First-principles data

Formula & Space group & Method & Magnetic moment per atom [μB per atom] \\
\hline
Mn$_2$NiIn$_3$ & P4/mmm, tetragonal & LAK & 1.14 \\